Simulation summary

When Na₄Ag₃Cl₈ [#12] is calculated with DFT (r2SCAN), the formation energy from the elements is -1.39 eV per atom.